C [Fd-3m], Au on C's site, neutral, 3 unpaired electrons, 1e20 defects/cm³ / PBEsol (partly with r2SCAN force constants) + T-matrix and Boltzmann transport (remark: the same calculation in r2SCAN missed its lab check; leaves out scattering by the defect's spin or reorientation; from a small supercell, whose images affect the defect strongly) / ⟨τ<sub>ph</sub>-def⁻¹⟩ at 4 THz (IFC perturbation only) 0.24 ns⁻¹ / ⟨τ<sub>ph</sub>-def⁻¹⟩ at 6 THz (IFC perturbation only) 1.3 ns⁻¹ / ⟨τ<sub>ph</sub>-def⁻¹⟩ at 8 THz (IFC perturbation only) 4.7 ns⁻¹ / ⟨τ<sub>ph</sub>-def⁻¹⟩ at 12 THz (IFC perturbation only) 70 ns⁻¹ / ⟨τ<sub>ph</sub>-def⁻¹⟩ at 16 THz (IFC perturbation only) 160 ns⁻¹ / ⟨τ<sub>ph</sub>-def⁻¹⟩ at 24 THz (IFC perturbation only) 97 ns⁻¹
AlAs [F-43m], Sb on As's site at the antiphase boundary on (110), after sliding sideways from the ideal structure, charge 0 / HSE06 on r2SCAN geometries (remark: not checked against measurements; the reference site may not be converged) / ΔE<sub>seg</sub> (site adjacent to the fault plane, nearest position, negative = segregation favored) -0.315 eV
α-Al<sub>2</sub>O<sub>3</sub> [R-3c], P substitutional on Al (P<sub>Al</sub>), charge -3, spin 1/2, about C1 symmetry, nucleus: Al with 3 O at 1.79 Å, 2.31 Å from the atom with the most spin / r2SCAN on HSE06 geometries (remark: this charge is never the stable one; the isotropic part lacks core polarization) / ²⁷Al Fermi contact coupling A<sub>iso</sub> -25.7 MHz / ²⁷Al dipolar hyperfine coupling b (A<sub>∥</sub> = a<sub>iso</sub> + 2b) -0.58 MHz
bare monoclinic HfO2(001), surface Hf atom (bonded to 6 O; 0.9 Å below the adsorbate-free surface's top heavy atom) beside reacted H2S (split into SH (on Hf) and H (on O)), coverage 0.95 per nm² / PBEsol ΔSCF on r2SCAN+rVV10 geometries (remark: its lab check passed, but had no case like this; the surface is metastable, as it has a lower form; other products may be lower; less sure for a transition metal in a compound) / Hf 4f7/2 CLS relative to the substrate component 0.06 eV
a-SiO<sub>2</sub> (4.1 OH/nm²), reaction O-H* + Ru(EtCp)2 → O-Ru(EtCp)* + EtCpH (Ru(EtCp)2 = bis(ethylcyclopentadienyl)ruthenium) at a full inhibitor layer of CF3COOH (bound by CF3COOH + OH* → C2O2F3* + H2O; 3.4 per nm²), 1.45 nm² cell / ωB97M-V//r2SCAN+rVV10 (remark: not checked against measurements; a higher saddle may lie on the way; crowded by its periodic images; from a constrained structure, not a true saddle; one patch of a glass that a learned potential made; the slab has a lower form) / ΔE‡ (from the adsorbed state) 3.71 eV
dissociation step *Mo(CH<sub>2</sub>CHCHCH<sub>2</sub>)<sub>2</sub>(CH<sub>2</sub>CHCCH<sub>2</sub>) → *Mo(CH<sub>2</sub>CHCHCH<sub>2</sub>)<sub>2</sub> + *CH<sub>2</sub>CHCCH<sub>2</sub> on the (110) facet of Mo / r2SCAN+rVV10//rev-vdW-DF2 (remark: this method puts whole depositions too far uphill) / reaction energy with each species adsorbed separately -0.89 eV
anatase-phase TiO<sub>2</sub> in which 1 Nd and 1 Ta replace Ti atoms in a cell of 8 formula units, lowest arrangement found, stress-free, space group P1, the ideal anatase cell's axes a ≤ b / DFT (LDA) (remark: not checked against measurements; the cell is polar, so this may be a frozen ferroelectric's response; includes local shifts around the defects) / ionic polarization P<sub>ion</sub> (nominal charges) 7.2 μC/cm2
gas-phase dissociation SiBr(NMe2)⁻ → SiBr + NMe2⁻ / ωB97M-V//ωB97X-D3(BJ) (remark: not checked against measurements) / energy change on dissociation at 0 K 3.90 eV
6.25 cat.% Al-doped tetragonal ZrO<sub>2</sub> (P42/nmc) with 1.56% compensating plus 1.56% uncompensated vacancies on the O sites, stress-free, one quasi-random Zr30Al2O62 cell / DFT-HSE06 (remark: the same calculation in r2SCAN+rVV10 missed its lab check) / mean static k value at fixed strain 43.1 / lowest principal static dielectric constant at constant strain 19.5 / ε<sub>2</sub>^S (static, ε<sub>1</sub>^S ≤ ε<sub>2</sub>^S ≤ ε<sub>3</sub>^S, principal values) 45.7 / largest eigenvalue of the static dielectric tensor at fixed strain 64.2
isolated neutral Tc–Pt atom pair, lowest electronic state found, relative to the separate atoms / scalar-relativistic Hartree-Fock (remark: not checked against measurements; lacks spin-orbit coupling, which matters here) / potential energy of interaction with the atoms 1.8 Å apart 6.508 eV / potential energy of interaction with the atoms 2 Å apart 2.080 eV / potential energy of interaction with the atoms 2.2 Å apart 0.211 eV
vacancy-compensated Gd-doped Pca2₁ ZrO<sub>2</sub>, Gd on 6.25% of cation sites and vacancies on 1.56% of O sites, (001) film at +3% biaxial strain, one quasi-random Zr30Gd2O63 cell, single domain, axis 1 the long one and 3 along the polarization as counted from fluorite / DFT-PBEsol (remark: not checked against measurements) / stiffness coefficient C44 66 GPa / stiffness coefficient C55 43 GPa / stiffness coefficient C66 73 GPa
the reaction AlHF2* → AlF2* + H* on Ir(111) / rev-vdW-DF2 (remark: this method puts whole depositions too far uphill; a bond is so stretched that an adsorbate may be little more than its pieces) / reaction energy with each species adsorbed separately 0.12 eV
(2×1)-reconstructed Si(001) slab with the remaining surface sites capped by Cl atoms, reaction SbH3(g) → SbH2* + H* (dissociative adsorption) at the two atoms of one dimer (bare Si and bare Si), 2.36 nm² cell / HSE06-D3(BJ)//r2SCAN+rVV10 with a ωB97M-V cluster correction (remark: r2SCAN+rVV10 missed its lab check on barriers) / transition-state energy above the adsorbed reactants 0.72 eV / TS energy relative to isolated reactants -0.53 eV / reverse barrier height 2.40 eV
amorphous InGaZnO<sub>4</sub>, In atom (neighbours O at 2.06, 2.10, 2.18, 2.21 and 2.24 Å; nearest metal Ga at 3.13 Å; 5.1 Å from the defect) at an O vacancy holding two H (charge +1; as one H on metal and a hydroxyl; the missing O was bonded to 1 In and 2 Ga; nearest metals Ga at 2.0 Å, Ga at 2.2 Å, In at 2.3 Å, Zn at 2.9 Å and Zn at 3.0 Å) / LAK on r2SCAN geometries (remark: a learned potential made the glass; it may ionize in a larger cell; this form is never the stable one in HSE06) / site-projected s spin magnetisation (PAW sphere) 0.009 electrons / p-orbital spin population in the atom's PAW sphere 0.003 electrons / d contribution to the atomic spin moment inside the PAW sphere 0.000 electrons
bare cobalt(0001), inhibitor layer of butanethiol (bound by BuSH → C4H9S* + ½ H2), 1.47 nm² cell / r2SCAN+rVV10 (remark: this method missed its lab check on layers' densities and losses) / areal density at saturation (limit: no sites left, or further molecules bound more than 1.5 eV less strongly than the first) 6.1 molecules per nm²
4H-SiC, F interstitial neighboring an O interstitial (F<sub>i</sub>–O<sub>i</sub>), 4H polytype, charge +1, on the C site with 4 Si at 1.88 to 1.90 Å / DFT-r2SCAN (remark: such values missed their lab check) / ΔE<sub>B</sub>(Si 2p) w.r.t. perfect bulk (initial-state approx., 1 atom, 3.0 Å from defect center) 0.51 eV / ΔE<sub>B</sub>(Si 2p) w.r.t. perfect bulk (initial-state approx., 1 atom, 3.1 Å from defect center) 0.52 eV / initial-state C 1s core-level binding-energy shift relative to the perfect crystal, averaged over 2 atoms 3.1 Å from the defect center 0.68 eV / initial-state C 1s core-level binding-energy shift relative to the perfect crystal, averaged over 2 atoms 3.5 Å from the defect center 0.39 eV / ΔE<sub>B</sub>(C 1s) w.r.t. perfect bulk (initial-state approx., 1 atom, 3.8 Å from defect center) 0.90 eV / ΔE<sub>B</sub>(Si 2p) w.r.t. perfect bulk (initial-state approx., 1 atom, 5.5 Å from defect center) 0.53 eV
monoclinic ZrO<sub>2</sub> [P2<sub>1</sub>/c], Hg substitutional on Zr (Hg<sub>Zr</sub>), net spin 0 μB at charge +2 and 1 μB at charge +1 / HSE06 + one-dimensional multiphonon theory (remark: the host also self-traps holes; such values missed their lab check badly, and real capture can be far faster) / hole capture cross-section σ<sub>p</sub> at 300 K via direct multiphonon emission, defect charge q = +1 before capture 4.3e-18 cm² / hole capture cross-section σ<sub>p</sub> at 150 K via direct multiphonon emission, defect charge q = +1 before capture 6.9e-19 cm² / hole capture cross-section σ<sub>p</sub> at 450 K via direct multiphonon emission, defect charge q = +1 before capture 9.9e-18 cm² / direct multiphonon hole capture coefficient at 300 K for the defect in charge state +1 2.8e-11 cm³/s / E<sub>a</sub>(σ<sub>p</sub>) near 300 K, q = +1 before capture 0.06 eV
gas-phase reaction Cu(NEtMe) → Cu(NHMe) + C2H4 / CCSD(T)//PBE0-D3(BJ) (remark: not checked against measurements) / single-step enthalpy barrier at 298 K 219.4 kJ/mol
TiAl<sub>3</sub> [I4/mmm], migration of the O interstitial, at the highest saddle for diffusion in three dimensions, O next to 2 Al / DFT-r2SCAN / lower local-mode energy ħω_⊥ of oxygen transverse to the path (frozen host) 20 meV / vibrational quantum of O for the higher of two modes orthogonal to the reaction coordinate (rigid host) 104 meV
vacant O site in a metal–insulator–metal structure of orthorhombic Hf<sub>0.5</sub>Zr<sub>0.5</sub>O<sub>2</sub> and (111)-oriented TiN electrodes with 5.6 extra O atoms per square nanometer, 8.9 Å from the electrode's outer plane at interface 1, in the orthorhombic Hf0.5Zr0.5O2, at a site bonded to 2 Hf + 2 Zr, 6.3×10¹³ per cm² / DFT-r2SCAN (remark: one site in one model) / change in the electrode's Bader electron count caused by the defect 0.01 / closest Hf···Zr contact across the vacant site 3.37 Å
aqueous reaction Si(NH<sub>2</sub>)<sub>3</sub>-NH<sub>2</sub> + HF + HCl (Si–N cleavage, silicon nitride cluster model), 3 further explicit waters, etchant at 1 mol/L, its parts already together, associative path / ωB97M-V/SMD//B3LYP-D4 (remark: this method missed its lab check; ωB97M-V's Si-N barriers are far below those from measured etch rates) / overall free-energy barrier ΔG‡ (25 °C, largest climb from the reactants or any earlier minimum) 41.3 kJ/mol / log10 of the pseudo-first-order Eyring rate constant per bond in s⁻¹ at 25 °C and 1 mol/L preassociated etchant 5.6
clean (0001) surface of ruthenium, surface Ru atom (bonded to H and 9 Ru; level with the adsorbate-free surface's top heavy atom; one of 2 alike) beside reacted B2H6 (split into B2H5 (on Ru) and H (on Ru)), coverage 0.99 per nm² / r2SCAN+rVV10 (remark: other products may be lower) / ruthenium–hydrogen bond length 1.90 Å / smallest bond length d(Ru–Ru) 2.57 Å / d<sub>max</sub>(Ru–Ru) 2.80 Å
surface reaction cyclo[CH(SiI)CHCHCHCH](ads) → Cp(ads) + SiI(ads) on Si-terminated TiSi(210) (b < c < a setting) / r2SCAN+rVV10//rev-vdW-DF2 (remark: not checked against measurements) / reaction energy with each species adsorbed separately -0.12 eV
Co solute atom at the [1-10]-axis Σ11 symmetric tilt CSL boundary on the (113) plane of fcc Cu, most stable site, one solute atom per 0.85 nm² / DFT-r2SCAN / closest Co-Cu separation at the solute atom 2.49 Å / net Bader charge of the Co solute 0.18 e / magnetic moment of the Co solute (Hirshfeld) 1.85 Bohr magnetons / Voronoi volume of the Co solute 11.5 Å³
amorphous WO<sub>3</sub> with 4.1 OH/nm² (model of the native oxide on W), reaction Ru(tmm)(CO)3 → Ru(tmm)(CO)2* + CO (Ru(tmm)(CO)3 = tricarbonyl(trimethylenemethane)ruthenium) at a full inhibitor layer of butylphosphonic acid (bound by BuPO3H2 + OH* → PC4H10O3* + H2O; 1.4 per nm²), 1.46 nm² cell / r2SCAN+rVV10 (remark: an unconfirmed saddle; one patch of a glass that a learned potential made) / Ru–O distance between the reacting atoms in the transition state 2.72 Å / Ru–C distance between the reacting atoms in the transition state 2.80 Å
pristine (0001) facet of h-La<sub>2</sub>O<sub>3</sub>, reaction La* + 3 CH3OH(g) → La vacancy holding 3 H + La(OCH3)3(g) at a top La atom (originally bonded to 6 O), 1.20 nm² cell / ωB97M-V//r2SCAN+rVV10 (remark: r2SCAN+rVV10 missed its lab check on which materials etch) / ΔE<sub>rxn</sub> per atom removed (overall reaction) 0.92 eV
isolated neutral Si–Cu atom pair, lowest electronic state found, head-on collision, by centre-of-mass energy / scalar-relativistic Hartree-Fock (remark: not checked against measurements) / classical turning point at 1000 eV 0.4615 Å / classical turning point at 3000 eV 0.3077 Å
Te-substituted 3C-SiC (F-43m) at a doping level of 1.5×10²¹ atoms/cm³ (3.12% of Si lattice positions), periodic array of neutral dopants, at the undoped r2SCAN lattice, site symmetry -43m, no spin-orbit coupling / LAK on r2SCAN geometries (remark: not checked against measurements; another form is close in energy, and other methods may prefer it) / v<sub>doped</sub>/v<sub>undoped</sub> (band velocity at the Fermi surface, supercell folding corrected) 0.96 / unfolded-band spectral weight at k<sub>F</sub> 82 % / Te character of the band at the Fermi surface 19 % / percentage contribution of the replaced atom to the undoped band at the Fermi level 2.3 %
hexagonal Laves phase YOs<sub>2</sub>, r2SCAN structure / r2SCAN+SOC + Boltzmann transport with a constant mean free path (remark: the same calculation in r2SCAN missed its lab check; a component's sign depends on the scattering that is assumed) / weak-field ordinary Hall coefficient at 295 K with the magnetic field along the a axis -0.216 ×10⁻¹⁰ m³/C / low-field ordinary Hall coeff. (295 K, B ∥ c, n-type negative) -2.37 ×10⁻¹⁰ m³/C / direction-averaged ordinary low-field Hall coefficient R<sub>H</sub> at 295 K (negative for electrons) -0.935 ×10⁻¹⁰ m³/C
clean Si0.75Ge0.25(001)-2×1, band of the Si-H stretch of SiH bonded to Ge and two Si (one mode per cell) at the reacting site after the step GeH4(g) → GeH3* + H* (at the two atoms of one dimer (bare Si and bare Si)), 2.4 nm² cell / r2SCAN+rVV10 (remark: not checked against measurements; this method's intensities are noisy on Si and Ge, and weak ones by twofold or more; the product may have lower forms) / infrared band strength per cell for out-of-plane polarisation 15 km/mol
TiN(111), with a full layer of O in the places of the next N, and H on one O in three, butanal adsorbed, 0.93 nm² cell / r2SCAN+rVV10 (remark: not checked against measurements) / ΔE<sub>ads</sub> for the molecularly adsorbed state (negative = stable) -0.79 eV
2H-AlN, Si substitutional on Al (Si<sub>Al</sub>), charge +1, no free-carrier scattering, 1e20 defects/cm³ / r2SCAN + T-matrix and Boltzmann transport (remark: this method missed its lab check on dopants that give free carriers) / avg. phonon-defect scattering rate (ΔM only, f = 2 THz) 0.00019 ns⁻¹ / avg. phonon-defect scattering rate (ΔM only, f = 3 THz) 0.0010 ns⁻¹ / avg. phonon-defect scattering rate (ΔM only, f = 4 THz) 0.0035 ns⁻¹ / avg. phonon-defect scattering rate (ΔM only, f = 6 THz) 0.025 ns⁻¹ / avg. phonon-defect scattering rate (ΔM only, f = 8 THz) 0.18 ns⁻¹ / avg. phonon-defect scattering rate (ΔM only, f = 12 THz) 0.26 ns⁻¹